| Formula | Symmetry | Functional | Theoretical E_g [eV] |
|---|---|---|---|
| KLaSe₂ | R3̄m | DFT-r2SCAN | 2.66 |
| Lu₂Mn₃Si₅ | P4/mnc | DFT-r2SCAN | 0.00 |